DFT results

Q: What does rev-vdW-DF2 give for ZnGeO₂ (space group Cmc2₁)?
A: The harmonic average of the effective mass of holes over crystal directions is 0.723 mₑ.

Task: estimate the DFT-PBEsol result for Cs2PbCdCl6 (space group P4/mmm) (+1% biaxial strain in the (001) plane).
Answer: harmonic average of the effective mass of holes over crystal directions 0.258 mₑ, energy difference ΔE with respect to the unstrained lattice 1.019 meV per atom and mean biaxial stress (tension positive) 0.608 GPa

Q: What does DFT-r2SCAN give for CaCo2O4 (space group Pnma) (-0.5% uniaxial strain along [100]) (remark: doubtful)?
A: The harmonic average of the effective mass of holes over crystal directions is 6.847 mₑ.

Task: estimate the DFT-PBE result for ordered Hf₀.₅Zr₀.₅SiO₄ (space group I-4m2) (+1.6% biaxial strain in (001), no Poisson relaxation) (remark: doubtful).
Answer: harmonic average of the effective mass of holes over crystal directions 2.377 mₑ

Task: estimate the DFT-PBE result for ordered Sn₀.₂Ge₀.₈S₀.₂Te₀.₈ (space group R3m) (under biaxial strain of +1.5% in the (11-20) plane) (remark: doubtful).
Answer: harmonic average of the effective mass of holes over crystal directions 0.206 mₑ

Task: estimate the rev-vdW-DF2 result for SbSBr (antimony sulfobromide) (space group Pnma).
Answer: harmonic average of the effective mass of holes over crystal directions 0.727 mₑ

Q: What does WC give for BaSnTi₂O₆ (space group Amm2)?
A: The harmonic average of the effective mass of holes over crystal directions is 0.998 mₑ, the Hill shear modulus is 60.13 GPa, the aggregate Young's modulus Y (VRH) is 148.6 GPa, the polycrystalline Poisson's ratio ν (Hill average) is 0.236 and the polycrystalline P-wave velocity is 5.478 km/s.

Task: estimate the DFT-PBE result for Pb2ZrTiO6 (space group P4mm) (-1.2% biaxial strain in the (100) plane) (remark: doubtful).
Answer: harmonic average of the effective mass of holes over crystal directions 0.541 mₑ

Q: What does vdW-DF give for HgSiO₃ (space group C2/m) (remark: doubtful)?
A: The harmonic average of the effective mass of holes over crystal directions is 2.162 mₑ.

Task: estimate the GLLB-SC result for NaAuBr2 (space group R-3m) (remark: doubtful).
Answer: harmonic average of the effective mass of holes over crystal directions 1.103 mₑ

Task: estimate the DFT-PBE result for Sr2AlNbO6 (space group P4/mmm) (remark: doubtful).
Answer: harmonic average of the effective mass of holes over crystal directions 2.671 mₑ

Q: What does DFT-PBEsol give for a freestanding sheet of BiSbSeTe₂?
A: The harmonic average of the effective mass of holes over crystal directions is 0.235 mₑ.

Task: estimate the DFT-PBEsol result for AlB₂P₂Sb (space group P3m1) (remark: doubtful: the gap is so narrow that the bands may be inverted).
Answer: harmonic average of the effective mass of holes over crystal directions 0.284 mₑ

Q: What does DFT-PBEsol give for Ba2InSbS5 (space group Cmc21)?
A: The harmonic average of the effective mass of holes over crystal directions is 0.710 mₑ.

Q: What does DFT-PBE give for BiInS₂Te (space group Imm2) (external pressure of 2 GPa) (remark: doubtful)?
A: The harmonic average of the effective mass of holes over crystal directions is 0.845 mₑ.

Task: estimate the DFT-PBEsol result for ordered In₀.₄Ga₀.₄Al₀.₂N (space group R3m).
Answer: harmonic average of the effective mass of holes over crystal directions 0.277 mₑ